## orthorhombic Sr2GeS4 [Ama2]
r2SCAN + spin-orbit coupling results
valence-band spin splitting Δv: 0.00 meV
conduction-band spin splitting: 0.00 meV

## tetragonal TlGdSe4 [P4/nbm]
r2SCAN+rVV10 shifted to the HSE06 gap results
computed E_onset − Eg: 1.08 eV
energy at which direct absorption first reaches 10 per micrometre: 2.53 eV
α at 589 nm (direct transitions only): 0.00 per μm
ideal solar cell efficiency for a 0.5 μm thick absorber with direct absorption only: 7.8 %